DFT results

Compound, System, Method, Remark, Molecular adsorption energy (negative if bound) [eV]
amorphous SiO₂ with 4.1×10¹⁴ OH/cm², "dichlorobis(cyclopentadienyl)hafnium adsorbed, 1.45 nm² cell", optB88-vdW//r²SCAN+rVV10, not checked against measurements; one patch of a glass that a learned potential made; the reference surface relaxed to a lower form; the slab has a lower form, -1.56
clean (0001) surface of ruthenium, "(cyclopentadienyl)trimethoxohafnium adsorbed, 1.01 nm² cell", r²SCAN+rVV10, -, -3.01
bare Cu(111), "MoOCl4 adsorbed, 0.88 nm² cell", RPBE//r²SCAN+rVV10, not checked against measurements, -0.35
bare TiN(100), "(2,4-dimethylpentadienyl)(ethylcyclopentadienyl)ruthenium adsorbed on a full inhibitor layer of pyridine (bound by pyridine → C5H4N* + ½ H2; 4.5 per nm²), 1.78 nm² cell", r²SCAN+rVV10, not checked against measurements, -0.64
"amorphous MoO₃ surface bearing 4.1 OH groups per square nanometer, a model of the native oxide on Mo metal", "tetrakis(dimethylamido)hafnium adsorbed, 1.46 nm² cell", HSE06-D3(BJ)//r²SCAN+rVV10, not checked against measurements; an electron probably moves on adsorption; one patch of a glass that a learned potential made, -2.16
"amorphous Al2O3 with 7.2 OH per nm², carrying the product of Mo(cht)(CO)3 → Mo(cht)(CO)2* + CO", "H2 adsorbed, 1.11 nm² cell", ωB97M-V//r²SCAN+rVV10, not checked against measurements; one patch of a glass that a learned potential made; the slab has a lower form, -0.16
clean (110) surface of tungsten, "tetrakis(dimethylamido)hafnium adsorbed on a full inhibitor layer of acetylacetone (enol) (bound by Hacac → C5H7O2* + ½ H2; 2.7 per nm²), less one molecule per cell,, 1.48 nm² cell", optB88-vdW//r²SCAN+rVV10, not checked against measurements, -0.99
clean (110) surface of molybdenum, "HfCl4 adsorbed on a full inhibitor layer of butanethiol (bound by BuSH → C4H9S* + ½ H2; 5.9 per nm²), 1.54 nm² cell", rev-vdW-DF2//r²SCAN+rVV10, not checked against measurements, -0.29
amorphous Si3N4 with 4.3 F and 4.3 NH per nm², "MoF6 adsorbed, 1.16 nm² cell", HSE06-D3(BJ)//r²SCAN+rVV10, not checked against measurements; one patch of a glass that a learned potential made; the slab has a lower form, -0.40
Si(100)-(2×1):H with one H per dimer atom, "tetrakis(dimethylamido)molybdenum adsorbed, 1.18 nm² cell", HSE06-D3(BJ)//r²SCAN+rVV10, not checked against measurements; an electron probably moves on adsorption, -0.85
"amorphous WO₃ surface bearing 4.1 OH groups per square nanometer, a model of the native oxide on W metal", "HfCl4 adsorbed on a full inhibitor layer of bis(dimethylamino)dimethylsilane (bound by SiMe2(NMe2)2 + 2 H* → SiC4H13N* + C2H7N; 2.0 per nm²), 1.46 nm² cell", r²SCAN+rVV10, not checked against measurements; one patch of a glass that a learned potential made; other bonds change too, -1.33
amorphous HfO2 with 6.7 OH per nm², "tetrakis(ethylmethylamido)hafnium adsorbed on a full inhibitor layer of acetylacetone (enol) (bound by Hacac + OH* → C5H7O2* + H2O; 3.3 per nm²), 1.19 nm² cell", r²SCAN+rVV10, not checked against measurements; crowded by its periodic images; one patch of a glass that a learned potential made, -0.76